Computed values

When a surface O atom (bonded to 3 Zr, and to Hf of the adsorbate; 0.4 Å below the adsorbate-free surface's top heavy atom) beside intact adsorbed Hf(NMe2)4 on bare m-ZrO2(-111) surface (0.75 nm⁻² coverage) is calculated with r2SCAN ΔSCF on r2SCAN+rVV10 geometries (remark: its lab check passed, but had no case like this), the O 1s XPS peak position on a binding-energy scale zeroed at the adsorbate-free surface's vacuum level and calibrated with one measured line is 535.01 eV, the XPS chemical shift of O 1s from the substrate component is -0.14 eV, the initial-state O 1s chemical shift referenced to the substrate signal is -0.09 eV and the final-state contribution to the O 1s core-level shift relative to the substrate peak is -0.05 eV.

We ran detailed balance with unit sticking on rev-vdW-DF2 on the ZnF2 adsorbate on W(110) (remark: this method missed its lab check on binding energies; an adsorbate has partly split; some starts fell apart, so it may be short-lived) and found that its log10 k_des (s⁻¹) at 200 °C is -13.0, its log10 k_des (s⁻¹) at 300 °C is -8.1 and its log10 k_des (s⁻¹) at 400 °C is -4.8.

When multilayer WSe2 with 4 layers in AbA–BcB–CbC–BcB registry (sites labeled bottom to top, uppercase for anions and lowercase for cations) is calculated with HSE06-D3(BJ) on r2SCAN+rVV10 geometries (remark: not checked against measurements), the electrostatic potential jump from the vacuum below to the vacuum above is -45.7 mV and the vertical electric polarisation P_2D (upwards taken as positive) is -0.405 pC/m.

When the reaction RuCpEt(CO)2 → Ru(C5H5)Et(CO)* + CO* (RuCpEt(CO)2 = dicarbonyl(cyclopentadienyl)(ethyl)ruthenium) on bare Pt(111) slab (simulation cell cross-section 1.07 nm²) is calculated with r2SCAN+rVV10 (remark: this method missed its lab check on barriers; its electronic state is in doubt), the transition-state energy relative to the adsorbed state is 0.33 eV and the ETS relative to the separated reactants is -2.37 eV.

When the gas-phase reaction AlH3 → AlH2 + H is calculated with a collision-limit estimate on ωB97M-V//PBE0-D3(BJ) with Lindemann falloff (remark: not checked against measurements), the log10(k_max / s⁻¹) at 300 °C in 100 Pa N2, with k_max an upper bound on the rate constant is -20.8.

We ran r2SCAN+rVV10//rev-vdW-DF2 on oxygen loss from adsorbed MoOCl2 (MoOCl2* → MoCl2* + O*) on the Mo/Si-terminated (110) slab of tetragonal MoSi2 (remark: the same calculation in rev-vdW-DF2 missed its lab check) and found that its transition-state energy relative to the adsorbed reactant is 0.75 eV.

When zinc blende GaN with O on 6.25% of the anion sites and compensating vacancies on 2.08% of the cation sites (variable-cell relaxation to zero stress, Ga47N45O3 supercell) is calculated with r2SCAN+rVV10, the average Bader charge of Ga is 1.67 e, the average Bader charge of N is -1.65 e and the average Bader charge of O is -1.32 e.

When gaseous PbH is calculated with PBE0-D3(BJ) (remark: spin-orbit coupling is treated only roughly), the d(Pb-H), centre to ligand is 1.845 Å, the intrinsic atomic orbital charge on the central Pb is 0.16 e and the central-atom Pb charge from Bader charge analysis is 0.38 e.

We ran RPBE//rev-vdW-DF2 on the reaction SiH3OC(CH3)(CHC(CH3)(O))* → SiH2OC(CH3)(CHC(CH3)(O))* + H* on Ni(111) (remark: a lower, chelated state may have been missed; it probably has a faster way to split; no saddle was found on the path; further bonds break past the saddle; the reactant is unbound in this method, so this means little) and found that its energy of the highest point on the proposed path relative to the adsorbed reactant is 0.04 eV.

When the reaction Ru(MeCp)2(g) + 6 N2H4(g) → Ru(s) + 12 HCN(g) + 13 H2(g) is calculated with CCSD(T) with measured sublimation enthalpies, the ΔHr at 298 K is 8.72 eV.

We ran PBEsol + defect scattering theory on Si replacing Ti in titanium trialuminide (#139) (TiAl3 prototype, Pearson symbol tI8) (remark: not checked against measurements) and found that its isotropic average of the dilute-limit defect resistivity per at.% is 31.4 μΩ cm per at.%.

We ran ωB97M-V//ωB97X-D3(BJ) on the gas-phase ion-pair formation e⁻ + AlH(OMe)2 → AlH(OMe)⁺ + OCH3⁻ + e⁻ (remark: not checked against measurements) and found that its 0 K thermochemical limit for the reaction is 10.19 eV.

We ran harmonic transition-state theory on rev-vdW-DF2 on the reaction AlF2I* → AlF2* + I* on Al/Ni-terminated NiAl(110) (remark: this method missed its lab check on barriers; a bond is so stretched that an adsorbate may be little more than its pieces) and found that its log₁₀ of the forward rate constant kf (s⁻¹) at 200 °C is 10.8, its log₁₀ of the forward rate constant kf (s⁻¹) at 300 °C is 11.1 and its log₁₀ of the forward rate constant kf (s⁻¹) at 400 °C is 11.3.

When Te replacing C in 4H-silicon carbide (#186) (2a site, 4-fold coordinated by Si, average neighbour distance 1.89 Å, with elemental reservoirs) is calculated with r2SCAN with HSE06 band edges (remark: a lower state may be missing; not converged with the cell's size; not checked against measurements), the midgap formation energy is 6.86 eV and the most stable charge state with the Fermi level at midgap is 2 e.

We ran r2SCAN+rVV10 on a single F adatom on Cu(110) (remark: not checked against measurements) and found that its energy of adsorption from the free atom (negative for stable adsorption) is -4.282 eV.

When an O atom (bonded to 2 In and 1 Ga; 3.51 Å from the defect) at an O vacancy (charge 0; the missing O was bonded to 2 In and 1 Ga; nearest metals Ga at 1.6 Å, In at 1.8 Å, In at 1.9 Å, In at 3.1 Å and Ga at 3.3 Å) in a-In–Ga–Zn–O with cation ratio In:Ga:Zn = 4:2:3 is calculated with LAK on r2SCAN geometries (remark: such values missed their lab check; a learned potential made the glass), the ¹⁷O QCC (C_Q) is 4.61 MHz.

We ran B2GP-PLYP-D3(BJ)//ωB97X-D3(BJ) on the gas-phase dissociative ionization e⁻ + SiMeI → SiMe⁺ + I + 2 e⁻ (remark: not checked against measurements) and found that its 0 K thermochemical limit for the reaction is 10.02 eV.

When the gas-phase reaction Al(C2H5)2Br → AlH(C2H5)Br + C2H4 is calculated with RPBE//PBE0-D3(BJ) (remark: the same calculation in ωB97M-V missed its lab check), the ΔHr(T = 298 K) is 101.9 kJ/mol.

When (CH3)3CNH* → (CH3)3CN* + H* on the Si-terminated Mo3Si(110) surface is calculated with rev-vdW-DF2 (remark: not checked against measurements), the surface reaction energy ΔE, each adsorbate in its own cell is 0.19 eV.

We ran HSE06 ΔSCF on r2SCAN geometries on a native Ga interstitial complexed with B replacing Ga in wurtzite gallium(III) nitride (charge +1, atom: B with 1 N at 1.27 Å and 4 Ga at 1.93 to 2.46 Å, part of the defect) (remark: such values missed their lab check, which had only other elements) and found that its B 1s core-level shift with respect to B_Ga in the 0 charge state is -0.97 eV.

We ran PBEsol on HSE06 geometries on an O vacancy (charge 0; 1.5 Å into the monoclinic HfO2 from the interface; nearest its centre are Hf at 2.0 Å, Hf at 2.1 Å and Hf at 2.3 Å) in a stack of HfO2 (monoclinic, (001) orientation) on SiO2 (amorphous) (remark: atoms' shifts narrowly missed their lab check; one small model of the interface) and found that its defect-induced O 1s core-level binding energy shift (initial-state approximation, mean of 3 atoms at 3.0 Å from the defect centre) is 0.04 eV, its defect-induced O 1s BE shift in the initial-state approximation (one atom, 3.1 Å from the defect center) is 0.01 eV, its defect-induced O 1s BE shift in the initial-state approximation (one atom, 3.2 Å from the defect center) is 0.03 eV, its defect-induced O 1s BE shift in the initial-state approximation (one atom, 3.3 Å from the defect center) is -0.03 eV, its defect-induced O 1s core-level binding energy shift (initial-state approximation, mean of 2 atoms at 3.5 Å from the defect centre) is 0.03 eV and its defect-induced Hf 4f BE shift in the initial-state approximation (one atom, 3.5 Å from the defect center) is 0.01 eV.

We ran r²SCAN on an O atom (bonded to 1 In, 1 Ga and 2 Zn; 3.22 Å from the defect) at an O vacancy (charge +2; the missing O was bonded to 1 In, 1 Ga and 1 Zn; nearest metals In at 2.1 Å, Zn at 2.2 Å, Ga at 2.4 Å, Zn at 2.9 Å and Zn at 3.0 Å) in glassy InGaZnO4 (remark: such values missed their lab check; a learned potential made the glass) and found that its ¹⁷O QCC (C_Q) is 2.68 MHz and its quadrupolar asymmetry parameter ηQ is 0.35.

When a Ga atom (bonded to 4 O; 2.59 Å from the defect) at interstitial H (charge -1; as a hydroxyl; nearest metals Zn at 2.5 Å, In at 2.6 Å, Ga at 2.6 Å, Zn at 2.6 Å and Zn at 2.7 Å) in a-In–Ga–Zn–O with cation ratio In:Ga:Zn = 2:1:2 is calculated with r²SCAN (remark: not checked against measurements; a learned potential made the glass; it may ionize in a larger cell; metals trap two of the electrons, and in HSE06 such forms are almost never as stable as charge +1; without the cell's charged background, about 0.2 eV higher per unit of positive charge; with the core hole its sign may differ), the initial-state ΔBE(Ga 1s) vs. the Ga mean in the defect-free film is 0.28 eV and the change in the atom's initial-state Ga 1s binding energy on introducing the defect is -0.06 eV.

We ran transition-state theory on rev-vdW-DF2//r2SCAN+rVV10 on tricarbonyl(trimethylenemethane)ruthenium adsorbed on a full inhibitor layer of acetic acid (bound by AcOH + OH* → C2H3O2* + H2O; 3.4 per nm²), less one molecule per cell, on a-WO3 surface (4.1 OH nm⁻²) representing the native oxide of tungsten (10 Pa gas pressure, 1.46 nm² cell) (remark: not checked against measurements; one patch of a glass that a learned potential made; with estimated vibrations) and found that its log10 of the fractional coverage of physisorbed or chemisorbed intact molecules in equilibrium with the gas at 250 °C, not counting reactions is -8.2.